First-principles data

We ran r²SCAN+rVV10//rev-vdW-DF2 on CH3NCH2CHN(CH2)CH3 adsorbed on the Co/Si-terminated CoSi(100) surface (remark: the same calculation in rev-vdW-DF2 missed its lab check; the slab's lower magnetic state isn't used) and found that its formation energy (gas-phase references: CH4, NH3, H2) is 4.67 eV.
We ran rev-vdW-DF2 on Mo(NH)I adsorbed on the Mo/N-terminated (001) surface of β-Mo2N (remark: this method missed its lab check; the program warned about an electronic state) and found that its formation energy relative to Mo(s), HI(g), NH3(g) and H2(g) is -1.88 eV.
We ran r2SCAN on substitutional N on the O site in amorphous In-Ga-O (In:Ga = 3:1) (E_F at CBM, vs. ½N2 and ½O2, original O-site coordination: 1 Ga (1.93 Å) + 3 In (2.14, 2.16, 2.27 Å)) (remark: a learned potential made the glass; not checked against measurements, and a related check on crystals missed; a single hole may be bound too weakly; one site in one model) and found that its formation energy of the defect in the 0 charge state is 4.70 eV.
We ran rev-vdW-DF2 on CH3NH on the Ru/Si-terminated CsCl-type RuSi(110) surface (remark: this method missed its lab check) and found that its formation energy (gas-phase references: CH4, NH3, H2) is 0.54 eV.
When CH3CHCH/Ru(10-11) is calculated with optB88-vdW//rev-vdW-DF2 (remark: the same calculation in rev-vdW-DF2 missed its lab check), the formation energy relative to CH4(g) and H2(g) is 1.60 eV.
We ran rev-vdW-DF2 on SiClI2/t-WSi2(112) (Si-terminated) (remark: this method missed its lab check) and found that its reaction energy of formation from gaseous HCl, SiH4, HI and H2 is -3.58 eV.
We ran r²SCAN+rVV10//rev-vdW-DF2 on cyclo[CCCH2CHCCCHCH]* on Al/Ir-terminated IrAl(110) (remark: the same calculation in rev-vdW-DF2 missed its lab check) and found that its formation energy relative to CH4(g) and H2(g) is 10.40 eV.
We ran RPBE//rev-vdW-DF2 on CHNH2/Al3Ta(110) (Al-terminated) (remark: the same calculation in rev-vdW-DF2 missed its lab check) and found that its formation energy (gas-phase references: CH4, NH3, H2) is 2.08 eV.